First-principles data

compound, space group, method, interband ε2 (3 eV), interband ε2 (5 eV)
V3Ru, Fm-3m, r²SCAN, 26, 12